DFT results

When Ge3 Se3 Sn1 Te1 (space group Pm) (-1.2% (001) biaxial strain) is calculated with r2SCAN+rVV10, the volume is 25 Å³ per atom.

We ran HSE12s on B2 Mn5 (space group C2/c) and found that its density of states within about 0.4 eV of the Fermi level is 0.337 states/eV per atom, its spin polarisation near the Fermi level is -34.60 % and its largest spin moment on one atom is 4.109 μB.

We ran r2SCAN on Cu5 Nb1 Ru1 W1 (space group Pmm2) (constrained to the NbWRuCo5 lattice) and found that its density of states within about 0.2 eV of the Fermi level is 0.822 states/eV per atom.

We ran r2SCAN on TaV2Si6 (space group C222) (at 7.5 GPa) and found that its volume is 13 Å³ per atom.